Calculated properties

Fe replacing Hf in monoclinic HfCu<sub>2</sub>Se<sub>3</sub> [C2/m] was studied in HSE06, where its (-/2-) thermodynamic transition level above the valence band edge equals 0.93 eV and its (-/2-) thermodynamic transition level below the conduction band edge equals 0.34 eV. A N vacancy defect in cubic spinel germanium nitride was studied in r2SCAN with HSE06 band edges, where its acceptor ionization energy (0/-) equals 3.02 eV and its (0/-) thermodynamic transition level below the conduction band edge equals 0.42 eV.